{"formula": "TiNbRu2", "sg": "P4/mmm", "case": "(110) surface, 4.3 Å film", "xc": "GGA-PBEsol", "remark": "doubtful", "mean density of states in a window of roughly ±0.2 eV centred on EF [states/eV per atom]": 0.828}